Task: estimate the r2SCAN+U+rVV10 result for Mn₂F₇ (manganese fluoride) [P1̄].
Answer: average electron effective mass 50.00 m0